Simulation summary

According to PBEsol, Bi on W's site at the ⟨100⟩ edge dislocation in W (Im-3m) (Burgers vector ⟨100⟩, line along ⟨011⟩, glide plane (011), one defect per 8.9 Å of line) has a distance between Bi and its closest neighboring atom in the bulk of 2.81 Å and a net charge on the bismuth atom from Löwdin population analysis, in the bulk of 0.06 e.